DFT results

Calculations on ordered Mg0.5Zn0.5O [P-4m2, #115] (-2% isotropic strain within the (001) plane) with PBE+D4 yield a volume of 12.1 Å³ per atom.

With GGA-PBE, we obtain for NiPdGe2 [P21/m, #11] (+4.5% equibiaxial strain in (010), other strain components zero) a density of states within about 0.2 eV of the Fermi level of 0.394 states/eV per atom, an energy relative to the unstrained cell of 44.60 meV/atom and a mean in-plane stress, positive in tension of 9.493 GPa.

Calculations on HfZrTiN3 [C2/m] (+0.5% biaxial strain in the (001) plane) with r²SCAN yield a lattice constant a of 12.06 Å, a lattice constant b of 3.111 Å, a lattice constant c of 7.526 Å, a density of 8.923 g/cm³, a mean distance to the nearest neighbour of 2.193 Å and a shortest distance from Zr to its first shell of neighbours of 2.247 Å.

With rev-vdW-DF2, we obtain for In2SbF [P-6m2, #187] a formation energy of -0.68 eV per atom.

Calculations on AlGa2P3 [Imm2, #44] with PET-OMat-S (machine-learned potential) yield a volume of 20.9 Å³ per atom.

Calculations on ordered In0.75Ga0.25Se [Cm, #8] (+2.4% axial strain in the [010] direction) with PBE+D3(BJ) yield a lowest optical phonon at the zone centre (negative if imaginary) of 40.55 cm⁻¹.

With GGA-PBEsol, we obtain for ordered Sn0.5Ge0.5 [P63/mmc, #194] a longitudinal speed of sound in a polycrystal of 3.251 km/s, a transverse speed of sound in a polycrystal of 1.410 km/s and an elastic Debye temperature of 165.0 K.

With MACE-MPA-0 (machine-learned potential), we obtain for VTiO4 [Cm, #8] (uniaxial strain ∥ [010]: +3%, transverse dimensions constant) an energy relative to the unstrained cell of 7.529 meV/atom and a uniaxial stress, positive in tension of 6.399 GPa.

Calculations on SnTiHfSiO8 [I-4m2, #119] (P = 16 GPa) with PW91 yield a calculated band gap of 2.96 eV.

Calculations on SnTi3 [Fm-3m, #225] with GGA-PBE yield a density of states within about 0.2 eV of the Fermi level of 0.857 states/eV per atom, a mean Fermi velocity of 2.155 10⁵ m/s, a spin polarisation near the Fermi level of -31.38 % and a largest spin moment on one atom of 1.347 μB.

Calculations on Tl3AsS3 [R3m] (+2% biaxial strain in the (11-20) plane) with DFT-LDA yield an electron effective mass of 0.33 electron masses.

Calculations on ZnTa2O6 [C2/m] (at 10 GPa) with GGA-PBEsol yield a lattice constant a of 9.607 Å, a lattice constant b of 3.711 Å, a lattice constant c of 6.299 Å, a density of 8.513 g/cm³, a mean distance to the nearest neighbour of 1.864 Å and a shortest distance from Zn to its first shell of neighbours of 1.887 Å.

With CHGNet 0.3.0 (machine-learned potential), we obtain for Ir3Fe [Pm-3m, #221] (remark: not the ground state) a lowest optical phonon at the zone centre (negative if imaginary) of -40.87 cm⁻¹.

With PET-OMat-S (machine-learned potential), we obtain for Sn2CdCa [P4/mmm, #123] (+1.2% isotropic strain within the (001) plane) (remark: without LO-TO splitting) a highest zone-center phonon of 184 cm⁻¹.

With SCAN, we obtain for Zn2CdSnO4 [Pm, #6] (remark: doubtful: it includes the strain energy of another functional's geometry) a formation energy of -1.39 eV per atom.

Calculations on corundum-type In2O3 [R-3c] (+1.5% shear strain between [1-100] and [0001]) with DFT-LDA (remark: doubtful) yield a hole mass (harmonic mean over directions) of 1.579 m_e.

With PET-MAD-S 1.6 (machine-learned potential), we obtain for PbSiCSn [P3m1, #156] a formation energy of 0.57 eV per atom.

Calculations on SnAu2Ag [Pmm2, #25] (uniaxial strain ∥ [010]: +3.6%, transverse dimensions constant) with r²SCAN (remark: doubtful: the k-mesh, or the interpolation on it, may be too coarse) yield an energy relative to the unstrained cell of 9.225 meV/atom and a uniaxial stress, positive in tension of 3.801 GPa.

Calculations on ZrHfO4 [I-4m2] with GGA-PBEsol yield a density of 6.571 g/cm³, a mean distance to the nearest neighbour of 2.061 Å, a lattice constant a of 3.993 Å, a lattice constant c of 10.58 Å and a mean distance from the Hf site to its 6 nearest neighbours of 2.079 Å.

With GGA-PBEsol, we obtain for Al2NiRu [P4/mmm, #123] an elastic constant C13 of 126.0 GPa, an elastic constant C33 of 335.6 GPa and an elastic constant C44 of 116.0 GPa.

Calculations on MgPbSeTe [R3m, #160] with rVV10 yield a formation energy of -0.66 eV per atom.

With rigid-ion Morse (force field), we obtain for tetragonal BaTiO3 [P4mm] (+1.5% biaxial strain in the (100) plane) (remark: doubtful) an energy relative to the unstrained cell of 3.575 meV/atom and a mean in-plane stress, positive in tension of 2.920 GPa.

Calculations on delta-CuTi [P4/mmm, #123] (uniaxial strain ∥ [100]: +3.6%, transverse dimensions constant) with PET-OMat-S (machine-learned potential) yield an energy relative to the unstrained cell of 6.739 meV/atom and a uniaxial stress, positive in tension of 4.137 GPa.

With AM05, we obtain for NaLiSO [P3m1] a volume of 16.9 Å³ per atom.